Relaxed structures from a DFT study of a Ga vacancy near the interface of Si3N4 on the polar faces of Al0.25Ga0.75N

They can include metastable forms and reference structures, such as a clean host or a free molecule. Learned potentials proposed many of the starting structures, and made any amorphous part.

A periodic cell (Al20Ga54H21N146Si50, charge -3), relaxed in r2SCAN:
291
Lattice="11.4786 0 0 -0.4415 11.4701 0 -0.3003 -0.2072 23.7841" pbc="T T T"
H 7.247 10.334 0.022
N 10.174 1.202 0.442
N 0.044 6.641 0.535
N 9.17 4.408 0.681
N 6.969 1.975 0.783
N 3.811 2.725 0.835
N 0.762 3.55 0.81
N 6.089 5.021 0.776
N 2.14 8.896 0.793
N 10.541 9.689 0.777
N 4.29 11.072 0.775
N 1.611 0.419 0.852
N 3.107 5.817 0.924
N 8.308 7.373 0.926
N 5.252 8.04 0.92
N 7.457 10.431 1.004
Ga 8.722 2.489 1.283
Al 9.252 10.972 1.316
Al 0.403 1.678 1.383
Ga 5.659 3.168 1.438
Ga 10.959 4.863 1.422
Ga 1.802 7.071 1.392
Ga 10.153 7.888 1.361
Al 0.837 10.199 1.428
Ga 6.503 0.278 1.464
Ga 2.579 4.111 1.467
Ga 7.837 5.575 1.461
Al 4.76 6.271 1.463
Ga 3.888 9.334 1.503
Ga 3.269 0.884 1.555
Ga 6.991 8.639 1.556
N 0.176 1.938 3.153
N 0.83 9.851 3.205
N 9.233 10.942 3.224
N 3.684 1.006 3.344
N 8.73 2.522 3.272
N 10.955 4.899 3.32
N 10.074 7.85 3.304
N 6.565 0.184 3.4
N 5.668 3.356 3.377
N 2.581 4.061 3.409
N 7.825 5.554 3.379
N 4.83 6.331 3.382
N 1.769 7.069 3.381
N 3.91 9.309 3.422
N 6.952 8.613 3.463
Ga 10.135 1.255 3.915
Ga 6.965 2.011 3.934
Ga 0.8 3.482 3.938
Ga 9.214 4.28 3.936
Al 3.049 5.81 3.936
Ga 10.62 9.701 3.9
Ga 3.881 2.72 3.981
Al 6.095 5.064 3.979
Ga -0.026 6.649 3.972
Ga 8.34 7.346 3.975
Al 5.216 8.086 4.012
Al 2.12 8.87 3.966
Ga 7.49 10.438 3.968
Ga 4.319 11.157 4.027
N 10.095 1.239 5.894
N 6.985 1.964 5.921
N 3.907 2.767 5.945
N 0.778 3.559 5.92
N 9.257 4.307 5.905
N 6.116 5.055 5.874
N 3.009 5.843 5.869
N -0.025 6.573 5.946
N 8.34 7.365 5.924
N 5.199 8.133 5.902
N 2.176 8.846 5.896
N 10.543 9.66 5.878
N 7.439 10.457 5.935
N 4.388 11.126 6.002
N 1.709 0.47 6.133
Al 6.552 0.213 6.518
Ga 3.443 0.963 6.523
Ga 0.412 1.726 6.509
Ga 8.769 2.5 6.493
Ga 5.667 3.264 6.524
Ga 2.567 4.042 6.507
Al 10.993 4.811 6.501
Ga 7.885 5.564 6.488
Ga 4.779 6.326 6.512
Al 1.727 7.107 6.476
Ga 10.126 7.895 6.509
Ga 6.984 8.652 6.492
Al 3.89 9.376 6.508
Ga 0.852 10.18 6.494
Ga 9.237 10.928 6.522
N 6.552 0.219 8.441
N 10.993 4.808 8.417
N 7.834 5.563 8.438
N 1.733 7.098 8.383
N 3.928 9.333 8.418
N 8.757 2.513 8.457
N 5.641 3.3 8.503
N 2.616 4.014 8.493
N 4.833 6.324 8.486
N 10.107 7.918 8.473
N 6.95 8.631 8.453
N 9.224 10.924 8.497
N 3.467 1.022 8.565
N 0.401 1.733 8.566
N 0.849 10.168 8.554
Ga 9.206 4.318 9.012
Al 6.115 5.044 9.039
Ga -0.036 6.616 9.008
Ga 8.323 7.368 8.999
Al 5.226 8.1 9.018
Ga 4.318 11.144 9.041
Al 1.728 0.466 9.073
Ga 10.094 1.249 9.097
Ga 6.985 2.005 9.075
Al 3.909 2.767 9.092
Ga 0.841 3.527 9.115
Ga 3.023 5.819 9.074
Ga 2.154 8.864 9.1
Ga 7.444 10.415 9.062
Ga 10.572 9.699 9.17
N 9.197 4.321 10.95
N 6.136 5.018 10.941
N -0.015 6.656 10.947
N 8.35 7.391 10.921
N 5.216 8.097 10.916
N 3.911 2.789 11.014
N 2.967 5.854 11.037
N 7.442 10.413 11.038
N 4.274 11.05 11.005
N 1.709 0.471 11.091
N 10.068 1.304 11.06
N 7.041 1.986 11.067
N 0.821 3.516 11.138
N 2.188 8.811 11.089
N 10.562 9.767 11.218
Ga 10.969 4.879 11.511
Ga 4.785 6.283 11.542
Ga 6.478 0.164 11.573
Ga 3.5 0.982 11.641
Al 0.361 1.72 11.623
Al 8.789 2.585 11.569
Ga 5.684 3.249 11.624
Ga 7.868 5.631 11.567
Ga 10.103 7.915 11.592
Ga 6.988 8.605 11.551
Al 3.932 9.274 11.597
Al 1.671 7.082 11.668
Ga 9.137 11.033 11.738
Ga 2.599 4.074 11.771
Ga 0.95 10.135 11.834
H 0.238 1.539 13.21
H 3.936 1.192 13.301
N 6.083 -0.046 13.4
N 8.932 2.955 13.381
N 10.785 5.212 13.448
N 4.995 6.12 13.449
N 6.973 8.287 13.446
N 8.069 5.78 13.492
N 1.387 7.16 13.548
N 9.986 7.826 13.494
N 4.052 8.698 13.557
N 5.566 3.168 13.706
N 2.939 4.284 13.654
N 9 0.009 13.807
N 1.574 9.842 13.818
H -0.024 4.543 13.86
Si 9.139 4.574 13.923
H 4.262 9.636 13.94
H 6.534 3.395 13.956
Si 8.388 7.423 13.998
Si 5.481 7.626 14.035
Si -0.222 6.849 14.11
Si 4.547 4.662 14.195
H 0.427 2.656 14.276
Si 2.377 8.354 14.31
Si 5.495 1.309 14.356
H 9.3 10.984 14.351
Si 6.932 11.197 14.48
Si 8.796 1.728 14.555
N 0.536 3.387 14.996
N 7.201 1.394 15.098
Si 2.158 3.9 15.11
Si 0.881 10.606 15.106
N 1.5 0.809 15.369
N 10.655 10.646 15.532
N 9.188 4.33 15.594
N 3.35 2.732 15.694
N 5.678 7.66 15.75
N 8.453 7.865 15.71
N 4.619 0.44 15.752
N 10.065 1.839 15.76
N 6.573 10.184 15.786
N 4.694 4.834 15.931
N -0.395 6.798 15.864
Si 10.598 3.458 16.016
N 2.794 8.049 16.003
Si -0.129 0.81 16.128
Si 2.999 1.173 16.137
H 9.041 5.126 16.199
N 1.935 5.254 16.241
Si 7.023 8.597 16.291
Si 9.794 7.591 16.747
Si 4.358 7.93 16.744
Si 4.522 3.341 16.82
N 1.272 10.029 16.75
Si 5.248 10.869 16.77
H 6.388 2.044 16.889
Si 3.432 5.393 17.045
Si 0.485 5.753 17
Si -0.378 10.207 17.155
N 4.232 9.575 17.383
N 11.057 4.211 17.456
Si 2.495 9.166 17.451
N 5.677 2.357 17.556
H 6.806 6.048 17.679
N 2.574 1.355 17.782
N 10.287 8.922 17.79
N -0.165 0.324 17.855
N 9.387 6.438 17.936
N 4.046 6.7 17.942
N 6.834 0.127 18.023
N 3.48 4.001 18.037
N 7.071 8.772 18.003
H 2.027 0.618 18.2
N 0.593 6.75 18.433
H 8.714 2.143 18.525
Si 7.915 5.995 18.645
Si 7.352 10.367 18.733
Si 2.662 2.734 18.789
Si 10.045 3.889 18.899
Si 5.889 1.287 19.003
N 9.628 2.21 18.963
N 8.34 4.43 19.187
Si 10.557 6.515 19.225
N 2.091 8.85 19.181
Si 10.348 0.692 19.285
N 8.962 10.677 19.349
Si 10.092 9.301 19.497
Si 6.489 8.131 19.575
Si 4.265 6.278 19.672
N 4.96 -0.058 19.795
N 1.286 3.032 19.805
Si 1.591 7.27 19.794
N 10.917 4.978 19.915
N 3.816 2.3 19.957
N 5.411 4.903 20
N 2.554 5.863 20.113
N 7.487 6.863 20.092
N 4.88 7.924 20.116
N 6.392 2.484 20.213
N 9.884 7.774 20.163
N 6.623 9.76 20.166
Si 7.102 4.05 20.301
N 2.128 0.326 20.351
N -0.042 9.897 20.438
Si 1.706 10.071 20.433
Si 1.108 4.654 20.467
Si 4.884 3.373 20.615
Si 3.762 0.743 20.655
Si 4.763 9.75 20.66
Si 1.112 1.601 20.909
N 10.973 0.939 20.987
H -0.4 10.711 20.958
Si 8.686 7.371 21.328
N 0.693 7.37 21.397
H 0.159 8.238 21.368
N 3.123 9.888 21.514
Si 7.239 10.105 21.775
N 8.345 0.292 21.992
N 7.342 4.323 22.031
N 8.185 8.751 22.148
N 0.762 4.84 22.164
N 9.54 6.031 22.205
N 5.509 10.157 22.246
N 4.066 0.946 22.32
N 4.501 3.642 22.262
H 7.553 0.819 22.384
Si 9.788 1.26 22.406
N 1.667 2.316 22.368
N 10.103 3.044 22.359
H 5.465 6.12 22.388
Si -0.166 6.251 22.525
Si 8.954 4.401 22.703
Si 5.755 4.737 22.823
Si 4.032 10.836 22.837
Si 3.41 2.405 22.922
Si 0.37 3.361 22.897
H 10.166 9.455 23.541
H 1.95 8.65 23.562
H 7.948 7.314 23.701
H 4.98 7.886 23.684

A periodic cell (Al20Ga54H21N146Si50, charge -2, net moment 1 μB), relaxed in r2SCAN:
291
Lattice="11.4786 0 0 -0.4415 11.4701 0 -0.3003 -0.2072 23.7841" pbc="T T T"
H 7.259 10.333 0.018
N 10.191 1.202 0.435
N 0.053 6.64 0.533
N 9.178 4.408 0.679
N 6.976 1.975 0.778
N 3.818 2.72 0.834
N 0.762 3.554 0.808
N 6.095 5.022 0.772
N 2.15 8.895 0.778
N 10.55 9.684 0.763
N 4.293 11.075 0.773
N 3.116 5.814 0.922
N 8.314 7.372 0.919
N 5.259 8.041 0.914
N 1.615 0.429 0.996
N 7.469 10.431 1
Ga 8.724 2.498 1.274
Al 9.259 10.971 1.308
Al 0.369 1.725 1.37
Ga 5.674 3.176 1.433
Ga 10.961 4.875 1.416
Ga 1.81 7.063 1.385
Ga 10.154 7.877 1.351
Al 0.835 10.147 1.411
Ga 6.52 0.278 1.46
Ga 2.588 4.111 1.463
Ga 7.842 5.575 1.456
Al 4.77 6.272 1.459
Ga 3.902 9.332 1.499
Ga 3.343 0.901 1.569
Ga 6.999 8.639 1.551
N 0.162 1.958 3.15
N 0.83 9.824 3.193
N 9.247 10.939 3.218
N 8.749 2.52 3.265
N 10.967 4.889 3.317
N 10.09 7.847 3.297
N 6.579 0.184 3.393
N 3.7 1.008 3.362
N 5.683 3.356 3.372
N 2.592 4.061 3.404
N 7.837 5.554 3.374
N 4.84 6.331 3.377
N 1.775 7.076 3.374
N 3.92 9.311 3.417
N 6.964 8.612 3.457
Ga 10.122 1.244 3.93
Ga 6.977 2.01 3.937
Ga 9.22 4.281 3.94
Al 3.061 5.813 3.936
Ga 10.607 9.689 3.911
Ga 3.901 2.729 3.991
Ga 0.82 3.502 3.953
Al 6.106 5.065 3.98
Ga -0.016 6.64 3.977
Ga 8.349 7.344 3.976
Al 5.228 8.084 4.012
Al 2.148 8.861 3.977
Ga 7.496 10.434 3.97
Ga 4.342 11.154 4.035
N 10.103 1.234 5.893
N 6.995 1.961 5.917
N 3.915 2.766 5.945
N 0.787 3.555 5.92
N 9.266 4.304 5.902
N 6.125 5.052 5.87
N 3.017 5.843 5.864
N -0.016 6.568 5.942
N 8.35 7.362 5.92
N 5.208 8.131 5.899
N 2.184 8.845 5.894
N 10.552 9.656 5.875
N 7.448 10.455 5.931
N 4.397 11.123 6
N 1.712 0.464 6.08
Al 6.562 0.211 6.523
Ga 3.451 0.96 6.521
Ga 0.417 1.725 6.518
Ga 8.776 2.499 6.5
Ga 5.678 3.263 6.529
Ga 2.579 4.043 6.516
Al 11 4.808 6.506
Ga 7.893 5.561 6.492
Ga 4.788 6.324 6.515
Al 1.736 7.103 6.481
Ga 10.133 7.888 6.515
Ga 6.993 8.648 6.497
Al 3.902 9.373 6.514
Ga 0.858 10.173 6.506
Ga 9.242 10.923 6.53
N 6.559 0.216 8.44
N 11.002 4.802 8.416
N 7.842 5.559 8.437
N 1.741 7.096 8.382
N 3.936 9.329 8.417
N 3.462 1.013 8.548
N 8.767 2.508 8.456
N 5.649 3.293 8.501
N 2.623 4.011 8.492
N 4.842 6.32 8.483
N 10.117 7.915 8.471
N 6.959 8.627 8.451
N 0.858 10.173 8.544
N 9.231 10.919 8.497
N 0.415 1.722 8.554
Ga 9.214 4.314 9.017
Al 6.123 5.038 9.043
Ga -0.027 6.61 9.013
Ga 8.331 7.364 9.004
Al 5.234 8.096 9.021
Ga 4.323 11.141 9.046
Al 1.736 0.461 9.107
Ga 10.103 1.244 9.1
Ga 6.993 2.001 9.08
Al 3.915 2.76 9.093
Ga 0.85 3.522 9.119
Ga 3.032 5.816 9.079
Ga 2.163 8.861 9.102
Ga 7.449 10.411 9.069
Ga 10.58 9.696 9.175
N 6.143 5.011 10.943
N -0.007 6.65 10.947
N 8.357 7.386 10.922
N 5.224 8.091 10.916
N 3.917 2.779 11.008
N 9.205 4.316 10.95
N 2.976 5.849 11.037
N 7.447 10.41 11.041
N 4.279 11.048 11.003
N 1.712 0.464 11.091
N 10.078 1.299 11.058
N 7.05 1.982 11.066
N 0.829 3.507 11.136
N 2.194 8.807 11.085
N 10.57 9.761 11.215
Ga 10.977 4.873 11.514
Ga 4.794 6.277 11.545
Ga 6.481 0.163 11.576
Al 0.368 1.713 11.632
Al 8.796 2.581 11.571
Ga 5.687 3.24 11.622
Ga 7.875 5.626 11.57
Ga 10.111 7.909 11.594
Ga 6.995 8.6 11.554
Al 3.94 9.271 11.597
Ga 3.502 0.976 11.671
Al 1.679 7.076 11.669
Ga 9.145 11.029 11.741
Ga 2.61 4.066 11.772
Ga 0.957 10.128 11.842
H 0.244 1.526 13.216
H 3.873 1.167 13.292
N 6.093 -0.028 13.406
N 8.941 2.95 13.382
N 10.795 5.206 13.449
N 5.007 6.113 13.45
N 6.982 8.284 13.447
N 8.078 5.775 13.493
N 1.397 7.154 13.547
N 9.995 7.821 13.494
N 4.061 8.694 13.555
N 5.575 3.154 13.713
N 2.951 4.278 13.654
N 9.013 0.003 13.806
N 1.582 9.837 13.815
H -0.014 4.538 13.862
Si 9.149 4.569 13.925
H 4.269 9.63 13.942
H 6.545 3.388 13.951
Si 8.397 7.418 13.999
Si 5.491 7.621 14.036
Si -0.212 6.844 14.109
Si 4.556 4.657 14.199
H 0.438 2.652 14.279
Si 2.386 8.349 14.309
Si 5.543 1.32 14.388
H 9.313 10.978 14.351
Si 6.947 11.189 14.48
Si 8.816 1.723 14.557
N 0.547 3.384 14.997
N 7.227 1.389 15.114
Si 2.169 3.897 15.111
Si 0.892 10.602 15.104
N 1.514 0.805 15.37
N 10.665 10.643 15.528
N 9.199 4.324 15.596
N 3.362 2.732 15.699
N 8.463 7.86 15.71
N 4.638 0.447 15.758
N 10.08 1.835 15.762
N 5.687 7.656 15.75
N 6.584 10.18 15.786
N 4.705 4.832 15.935
N -0.385 6.793 15.864
Si 10.61 3.454 16.017
N 2.804 8.045 16.003
Si -0.114 0.806 16.127
Si 3.012 1.172 16.137
H 9.048 5.12 16.201
N 1.946 5.251 16.241
Si 7.033 8.591 16.29
Si 9.803 7.585 16.745
Si 4.368 7.927 16.743
N 1.281 10.025 16.748
Si 4.533 3.34 16.825
Si 5.261 10.865 16.77
H 6.406 2.049 16.902
Si 3.441 5.391 17.046
Si 0.495 5.75 16.999
Si -0.37 10.201 17.15
Si 2.505 9.163 17.447
N 4.241 9.573 17.382
N 11.068 4.206 17.459
N 5.689 2.359 17.565
H 6.811 6.045 17.683
N 2.584 1.351 17.784
N 10.297 8.917 17.789
N -0.155 0.318 17.854
N 9.395 6.433 17.936
N 4.054 6.698 17.944
N 6.845 0.123 18.026
N 3.489 4 18.042
N 7.079 8.767 18.004
H 2.03 0.616 18.194
N 0.603 6.745 18.434
H 8.733 2.138 18.501
Si 7.924 5.991 18.644
Si 7.362 10.361 18.732
Si 2.671 2.73 18.789
Si 10.053 3.885 18.899
Si 5.903 1.281 19.005
N 9.635 2.205 18.965
N 8.349 4.427 19.189
Si 10.565 6.51 19.222
N 2.102 8.846 19.18
Si 10.354 0.686 19.276
N 8.971 10.671 19.35
Si 10.102 9.295 19.493
Si 6.497 8.126 19.573
Si 4.273 6.275 19.671
N 4.97 -0.063 19.8
N 1.299 3.027 19.817
Si 1.601 7.267 19.79
N 10.926 4.974 19.918
N 3.819 2.296 19.963
N 5.419 4.9 20.005
N 2.562 5.859 20.115
N 7.496 6.861 20.094
N 4.889 7.921 20.118
N 6.399 2.479 20.221
N 9.896 7.769 20.163
N 6.632 9.755 20.167
Si 7.108 4.047 20.298
N 2.134 0.32 20.353
N -0.033 9.891 20.44
Si 1.715 10.064 20.428
Si 1.119 4.654 20.462
Si 4.891 3.369 20.613
Si 3.769 0.738 20.652
Si 4.774 9.743 20.657
Si 1.117 1.594 20.905
N 10.978 0.934 20.985
H -0.393 10.708 20.952
Si 8.695 7.37 21.324
N 0.704 7.367 21.401
H 0.165 8.232 21.366
N 3.131 9.882 21.518
Si 7.251 10.1 21.771
N 8.352 0.29 21.993
N 7.346 4.323 22.031
N 0.776 4.833 22.164
N 9.55 6.029 22.207
N 8.201 8.751 22.153
N 5.52 10.151 22.25
N 4.065 0.939 22.323
N 4.504 3.639 22.263
H 7.555 0.82 22.369
Si 9.792 1.261 22.385
N 1.656 2.28 22.392
N 10.105 3.043 22.357
H 5.464 6.123 22.387
Si -0.156 6.246 22.515
Si 8.957 4.404 22.697
Si 5.76 4.74 22.815
Si 4.044 10.83 22.828
Si 3.42 2.403 22.917
Si 0.368 3.358 22.889
H 1.966 8.634 23.548
H 10.151 9.436 23.528
H 7.954 7.315 23.694
H 4.988 7.889 23.678

A periodic cell (Al20Ga54H21N146Si50, charge -2, net moment 1 μB), relaxed in r2SCAN:
291
Lattice="11.4786 0 0 -0.4415 11.4701 0 -0.3003 -0.2072 23.7841" pbc="T T T"
H 7.259 10.317 0.018
N 10.177 1.203 0.444
N 0.041 6.642 0.535
N 9.17 4.408 0.679
N 6.976 1.978 0.779
N 3.815 2.713 0.832
N 0.759 3.548 0.81
N 6.087 5.021 0.774
N 2.136 8.895 0.792
N 10.54 9.69 0.78
N 4.286 11.081 0.773
N 1.602 0.416 0.869
N 3.103 5.811 0.924
N 8.304 7.372 0.922
N 5.246 8.041 0.915
N 7.456 10.427 1.001
Ga 8.732 2.493 1.273
Al 9.25 10.973 1.312
Ga 6.518 0.278 1.435
Ga 3.283 0.879 1.45
Al 0.394 1.687 1.383
Ga 5.67 3.177 1.414
Ga 10.956 4.869 1.416
Ga 1.796 7.065 1.385
Ga 10.148 7.885 1.356
Al 0.83 10.187 1.431
Ga 2.571 4.108 1.458
Ga 7.838 5.574 1.457
Al 4.757 6.269 1.457
Ga 3.885 9.328 1.492
Ga 6.988 8.634 1.551
N 0.192 1.928 3.161
N 0.833 9.866 3.214
N 9.218 10.946 3.222
N 3.724 1.01 3.309
N 8.732 2.52 3.267
N 10.949 4.898 3.316
N 10.07 7.852 3.3
N 6.525 0.197 3.381
N 5.646 3.328 3.366
N 2.57 4.059 3.404
N 7.814 5.547 3.374
N 4.823 6.322 3.377
N 1.759 7.068 3.374
N 3.902 9.301 3.416
N 6.942 8.614 3.457
Ga 10.138 1.253 3.918
Ga 6.977 2.012 3.939
Ga 0.782 3.492 3.944
Ga 9.209 4.281 3.938
Al 3.04 5.814 3.936
Ga 10.612 9.7 3.903
Ga 3.874 2.78 4.013
Al 6.087 5.056 3.977
Ga -0.036 6.646 3.974
Ga 8.334 7.345 3.975
Al 5.213 8.072 4.013
Al 2.109 8.858 3.971
Ga 7.477 10.437 3.965
Ga 4.344 11.092 4.06
N 10.099 1.236 5.891
N 6.985 1.96 5.916
N 3.903 2.761 5.947
N 0.776 3.558 5.918
N 9.254 4.305 5.901
N 6.112 5.047 5.866
N 3.005 5.84 5.864
N -0.029 6.571 5.942
N 8.336 7.364 5.919
N 5.195 8.129 5.899
N 2.175 8.842 5.893
N 10.543 9.662 5.875
N 7.431 10.459 5.925
N 4.384 11.121 6.001
N 1.73 0.474 6.053
Al 6.554 0.212 6.529
Ga 0.422 1.719 6.504
Ga 8.774 2.498 6.497
Ga 5.671 3.262 6.535
Ga 2.56 4.046 6.521
Al 10.989 4.809 6.505
Ga 7.882 5.562 6.489
Ga 4.775 6.321 6.516
Al 1.722 7.104 6.48
Ga 10.124 7.895 6.511
Ga 6.982 8.649 6.495
Al 3.885 9.364 6.521
Ga 0.855 10.188 6.489
Ga 9.233 10.927 6.522
Ga 3.442 0.961 6.56
N 6.548 0.218 8.441
N 10.992 4.803 8.415
N 7.831 5.56 8.434
N 1.731 7.097 8.382
N 6.948 8.63 8.45
N 3.926 9.331 8.42
N 0.41 1.722 8.549
N 8.758 2.509 8.455
N 5.639 3.295 8.502
N 2.616 4.011 8.494
N 4.832 6.321 8.483
N 10.107 7.917 8.469
N 0.85 10.179 8.538
N 9.219 10.922 8.492
N 3.461 1.016 8.563
Ga 9.204 4.316 9.015
Al 6.114 5.041 9.044
Ga -0.038 6.612 9.011
Ga 8.322 7.367 9.001
Al 5.225 8.097 9.023
Al 1.726 0.462 9.112
Ga 10.098 1.246 9.095
Ga 6.986 2.003 9.083
Al 3.907 2.764 9.104
Ga 0.839 3.521 9.118
Ga 3.021 5.818 9.081
Ga 2.15 8.864 9.101
Ga 7.441 10.413 9.069
Ga 4.317 11.14 9.059
Ga 10.572 9.7 9.168
N 9.196 4.319 10.949
N 6.134 5.012 10.944
N -0.016 6.653 10.946
N 8.347 7.389 10.919
N 5.215 8.093 10.916
N 3.909 2.783 11.014
N 2.967 5.852 11.038
N 7.438 10.414 11.041
N 4.271 11.049 11.011
N 1.704 0.467 11.092
N 10.069 1.302 11.055
N 7.041 1.984 11.067
N 0.82 3.51 11.135
N 2.185 8.81 11.085
N 10.561 9.764 11.211
Ga 10.969 4.876 11.513
Ga 4.785 6.28 11.547
Ga 6.474 0.166 11.58
Al 0.359 1.716 11.632
Al 8.789 2.584 11.571
Ga 5.679 3.242 11.627
Ga 7.866 5.629 11.57
Ga 10.101 7.913 11.592
Ga 6.987 8.603 11.554
Al 3.93 9.271 11.599
Ga 3.492 0.979 11.68
Al 1.67 7.08 11.669
Ga 9.137 11.032 11.738
Ga 2.6 4.07 11.775
Ga 0.948 10.131 11.842
H 0.235 1.53 13.216
H 3.848 1.166 13.292
N 6.087 -0.018 13.41
N 8.934 2.954 13.382
N 10.787 5.21 13.448
N 6.974 8.288 13.447
N 8.07 5.779 13.493
N 5 6.118 13.451
N 1.388 7.159 13.547
N 9.987 7.826 13.492
N 4.053 8.698 13.556
N 5.568 3.158 13.718
N 2.943 4.285 13.656
N 9.007 0.008 13.806
N 1.573 9.841 13.816
H -0.022 4.543 13.861
Si 9.142 4.573 13.925
H 4.26 9.634 13.942
H 6.538 3.396 13.954
Si 8.39 7.423 13.999
Si 5.483 7.626 14.037
Si -0.22 6.849 14.11
Si 4.548 4.662 14.202
H 0.432 2.657 14.281
Si 2.377 8.353 14.31
Si 5.545 1.329 14.398
H 9.308 10.983 14.351
Si 6.942 11.195 14.482
Si 8.813 1.728 14.558
N 0.54 3.39 14.998
N 7.225 1.395 15.12
Si 2.161 3.904 15.113
Si 0.885 10.608 15.105
N 1.508 0.811 15.371
N 10.659 10.65 15.531
N 9.191 4.329 15.595
N 3.355 2.739 15.7
N 8.456 7.866 15.71
N 4.634 0.456 15.76
N 10.075 1.841 15.763
N 5.68 7.662 15.751
N 6.577 10.185 15.787
N 4.697 4.839 15.937
N -0.393 6.799 15.864
Si 10.603 3.461 16.018
N 2.797 8.051 16.003
Si -0.12 0.813 16.13
Si 3.007 1.179 16.139
H 9.039 5.125 16.2
N 1.938 5.258 16.242
Si 7.026 8.597 16.292
Si 9.796 7.592 16.746
Si 4.361 7.933 16.744
N 1.274 10.03 16.749
Si 4.526 3.347 16.828
Si 5.254 10.871 16.772
H 6.401 2.059 16.904
Si 3.433 5.399 17.047
Si 0.487 5.757 17.001
Si -0.377 10.207 17.152
Si 2.497 9.168 17.45
N 4.234 9.579 17.383
N 11.06 4.214 17.459
N 5.683 2.367 17.566
H 6.804 6.051 17.682
N 2.58 1.358 17.785
N 10.289 8.923 17.79
N -0.16 0.324 17.857
N 9.387 6.44 17.937
N 4.047 6.705 17.945
N 6.84 0.129 18.026
N 3.482 4.008 18.043
N 7.073 8.774 18.005
H 2.029 0.621 18.197
N 0.594 6.752 18.436
H 8.728 2.143 18.502
Si 7.916 5.997 18.644
Si 7.357 10.368 18.733
Si 2.66 2.739 18.789
Si 10.047 3.891 18.9
Si 5.899 1.288 19.005
N 9.63 2.211 18.967
N 8.341 4.432 19.188
Si 10.557 6.518 19.224
N 2.094 8.853 19.183
Si 10.35 0.693 19.281
N 8.964 10.678 19.352
Si 10.095 9.303 19.495
Si 6.49 8.132 19.574
Si 4.264 6.282 19.672
N 4.963 -0.053 19.798
N 1.282 3.035 19.807
Si 1.592 7.273 19.794
N 10.915 4.981 19.919
N 3.805 2.309 19.969
N 5.412 4.908 20.007
N 2.554 5.866 20.116
N 7.488 6.866 20.094
N 4.881 7.928 20.119
N 6.39 2.486 20.22
N 9.885 7.777 20.165
N 6.623 9.762 20.167
Si 7.102 4.053 20.298
N 2.129 0.327 20.353
N -0.041 9.898 20.441
Si 1.706 10.072 20.43
Si 1.108 4.658 20.464
Si 3.762 0.749 20.65
Si 4.883 3.378 20.613
Si 4.766 9.749 20.656
Si 1.113 1.604 20.905
N 10.974 0.941 20.989
H -0.4 10.712 20.96
Si 8.686 7.375 21.326
N 0.694 7.375 21.402
H 0.158 8.241 21.369
N 3.125 9.888 21.517
Si 7.243 10.106 21.772
N 8.347 0.294 21.993
N 7.342 4.326 22.032
N 0.763 4.842 22.165
N 9.539 6.035 22.208
N 8.187 8.754 22.155
N 4.063 0.948 22.322
N 4.502 3.648 22.266
N 5.511 10.157 22.251
H 7.55 0.828 22.361
Si 9.79 1.262 22.395
N 1.666 2.315 22.372
N 10.103 3.046 22.361
H 5.467 6.132 22.394
Si -0.167 6.253 22.518
Si 8.954 4.406 22.698
Si 5.758 4.745 22.814
Si 4.032 10.835 22.82
Si 3.41 2.414 22.906
Si 0.367 3.363 22.892
H 10.166 9.456 23.543
H 1.94 8.649 23.559
H 7.946 7.315 23.696
H 4.975 7.885 23.678
